DFT results

| formula | system | method | remark | result |
|---|---|---|---|---|
| slab model of the orthorhombic Pca21 Hf0.5Zr0.5O2 (110) surface (free-standing, 8 cation layers) | polar axis c, Hf and Zr in alternate planes, 1×2 cell, bare | r2SCAN+rVV10 | not checked against measurements | average cation Bader charge in cation layer 1 from the surface (averaged over both surfaces) 2.59 e; average cation Bader charge in cation layer 2 from the surface (averaged over both surfaces) 2.66 e; average cation Bader charge in cation layer 3 from the surface (averaged over both surfaces) 2.67 e; average cation Bader charge in cation layer 4 from the surface (averaged over both surfaces) 2.67 e |
| free-standing (110) slab of tetragonal (P42/nmc) HfO2 with 6 cation layers | indexed on a 3.6 × 3.6 × 5.2 Å cell, with 2 NH3 taken up on each face per 26 Å² cell | r2SCAN+rVV10 | not checked against measurements; the film left that phase as it relaxed, and what it became depends on the search; the phase may yet survive in DFT | average cation Bader charge in cation layer 1 from the surface (averaged over both surfaces) 2.62 e; average cation Bader charge in cation layer 2 from the surface (averaged over both surfaces) 2.65 e; average cation Bader charge in cation layer 3 from the surface (averaged over both surfaces) 2.65 e |
| slab model of the orthorhombic Pca21 ZrO2 (100) surface (free-standing, 6 cation layers) | polar axis c, with 2 × (O replaced by NH) on each face per 26 Å² cell | r2SCAN+rVV10 | not checked against measurements | average cation Bader charge in cation layer 1 from the surface (averaged over both surfaces) 2.52 e; average cation Bader charge in cation layer 2 from the surface (averaged over both surfaces) 2.65 e; average cation Bader charge in cation layer 3 from the surface (averaged over both surfaces) 2.68 e |